Calculated properties

According to r²SCAN, lanthanum manganese nickel antimonide (La₂MnNi₃Sb₄) in P-4m2, tetragonal has a lanthanum electric field gradient (Vzz) of 1.58 ×10²¹ V/m², an electric field gradient asymmetry η at the lanthanum nucleus of 0.25, an unsigned quadrupole coupling constant (QCC) of La of 7.88 MHz, a highest pure quadrupole resonance frequency of lanthanum of 1.68 MHz, a manganese electric field gradient (Vzz) of -0.95 ×10²¹ V/m² and an electric field gradient asymmetry η at the manganese nucleus of 0.00.
According to r²SCAN, Cu8ZnAl4 in Pmm2 has an unscreened intraband plasma energy of 6.11 eV, a smallest eigenvalue of the unscreened plasma frequency tensor of 5.23 eV, a lowest bulk plasmon energy of 15.30 eV, a Q_LSP (−ε′/ε″) at 633 nm of 0.64, a solar absorptance of an opaque sample of 27 % and a daylight transmittance of a 10 nm film of 22 %.
At the r²SCAN level, the Ti-Ag compound Ti₄Ag₃ in I4/mmm, tetragonal shows a mean Bader basin volume V_Bader of Ti of 14.0 Å3 and a mean Bader basin volume V_Bader of Ag of 20.3 Å3.
According to r²SCAN, magnesium palladium telluride (MgPd₈Te₂) in P-1, triclinic has a mean Bader basin volume V_Bader of Mg of 6.0 Å3, a mean Bader basin volume V_Bader of Pd of 17.9 Å3 and a mean Bader basin volume V_Bader of Te of 18.6 Å3.
At the r²SCAN level, the Ir-Pt compound Ir₂Pt in I4/mmm, tetragonal shows a n(Ir 5d) per atom summed over filled states of 7.8, a band center ε_5d − EF of occupied Ir states of -3.95 eV, a n(Pt 5d) per atom summed over filled states of 8.9 and a band center ε_5d − EF of occupied Pt states of -4.06 eV.
At the r2SCAN+rVV10 level, rubidium strontium indium bromide (RbSrInBr₆) in P-31c, trigonal shows a mean Bader basin volume V_Bader of Rb of 29.5 Å3, a mean Bader basin volume V_Bader of Sr of 19.8 Å3, a mean Bader basin volume V_Bader of In of 15.2 Å3 and a mean Bader basin volume V_Bader of Br of 43.6 Å3.
According to r²SCAN, the Ti-Ta-Nb compound TiTa₂Nb₆ in C2/m, monoclinic has an average Ti Bader charge of 0.99 e, an average Ta Bader charge of -0.32 e and an average Nb Bader charge of -0.06 e.
According to r2SCAN+rVV10, K3As in P63/mmc has a shortest K–As bond length of 3.32 Å.
At the r²SCAN level, the Y-Rh-In compound Y₆Rh₅In in Immm, orthorhombic shows a n(Y 4d) per atom summed over filled states of 2.0, a band center ε_4d − EF of occupied Y states of -2.39 eV, a n(Rh 4d) per atom summed over filled states of 8.4, a band center ε_4d − EF of occupied Rh states of -2.37 eV, a n(In 5s) per atom summed over filled states of 1.2 and a band center ε_5s − EF of occupied In states of -6.12 eV.
According to r²SCAN, VFe2Zn in P4/mmm has a shortest V–Fe bond length of 2.51 Å and a shortest Fe–Zn bond length of 2.56 Å.
According to r2SCAN+rVV10, bismuth telluride (Bi₂Te₃) in R-3c, rhombohedral has a shortest Bi–Te bond length of 3.12 Å.
According to HSE06, V2Ru3Ge2 in R3m has a calculated minimum direct energy gap of 1.52 eV, a calculated E_gap with SO coupling of 0.77 eV and a calculated minimum direct band gap with spin-orbit coupling of 1.49 eV.
According to r²SCAN, the Ni-Zn-Ga compound Ni₂Zn₂Ga in C2/m, monoclinic has an elastic stiffness constant C11 of 246 GPa, an elastic stiffness constant C12 of 145 GPa, an elastic stiffness constant C13 of 81.9 GPa, an elastic stiffness constant C22 of 250 GPa, an elastic stiffness constant C23 of 79.8 GPa and an elastic stiffness constant C33 of 252 GPa.
At the r2SCAN with spin–orbit coupling level, SrB₄O₇ in Pmn2₁, orthorhombic shows a valence-band spin splitting Δv of 0.00 meV and a SOC-induced conduction-band spin splitting of 0.00 meV.
According to r2SCAN+rVV10 shifted to the HSE06 gap, RbS3 in P-1 has a direct absorption onset at α = 10 μm⁻¹ of 1.60 eV and an ideal solar cell efficiency for a 0.5 μm thick absorber with direct absorption only of 30.9 %.
According to r²SCAN, CaBeAsF in P4/nmm, tetragonal has a shortest Ca–F bond length of 2.32 Å and a shortest Be–As bond length of 2.33 Å.